{"compound": "the reaction CH3CH(CH3)OH* → CH3C(CH3)OH* + H* on Ru(0001) precovered with 1.9 (EtCp) per nm²", "system": "1.59 nm² cell", "method": "RPBE//rev-vdW-DF2", "remark": "the reactant is unbound in this method, so this means little", "activation barrier from the adsorbed reactant [eV]": 1.46}
{"compound": "elementary step CHC* + * → CH* + C* on Co(0001)", "method": "r2SCAN+rVV10//rev-vdW-DF2", "remark": "the same calculation in rev-vdW-DF2 missed its lab check; its magnetic state may differ from rev-vdW-DF2's", "activation barrier from the adsorbed reactant [eV]": 1.84}
{"compound": "CH₃CH₂CH₂(a) → CH₃CHCH₂(a) + H(a) on the Si-terminated (111) face of TiSi₂, Strukturbericht C54", "method": "optB88-vdW//rev-vdW-DF2", "remark": "the same calculation in rev-vdW-DF2 missed its lab check", "activation barrier from the adsorbed reactant [eV]": 1.32}
{"compound": "the reaction IrO(cod)* → IrO* + cod* on Ir(111)", "system": "cod: 1,5-cyclooctadiene", "method": "RPBE//rev-vdW-DF2", "activation barrier from the adsorbed reactant [eV]": 1.52}
{"compound": "SiHCl* → SiCl* + H* on Mo(110)", "method": "r2SCAN+rVV10//rev-vdW-DF2", "remark": "the same calculation in rev-vdW-DF2 missed its lab check", "activation barrier from the adsorbed reactant [eV]": 0.15}
{"compound": "dissociation of SiH₂Cl* into SiHCl* and H* on the Si-terminated HfSi(210) surface (lattice parameters b < c < a)", "method": "r2SCAN+rVV10//rev-vdW-DF2", "remark": "the same calculation in rev-vdW-DF2 missed its lab check", "activation barrier from the adsorbed reactant [eV]": 0.30}
{"compound": "the reaction MoO(OH)* → MoO2* + H* on Si-terminated Mo5Si3(110)", "method": "rev-vdW-DF2", "remark": "this method missed its lab check", "activation barrier from the adsorbed reactant [eV]": 1.00}
{"compound": "the reaction CH3CH* → CH3* + CH* on Rh(211)", "method": "optB88-vdW//rev-vdW-DF2", "remark": "the same calculation in rev-vdW-DF2 missed its lab check", "activation barrier from the adsorbed reactant [eV]": 1.02}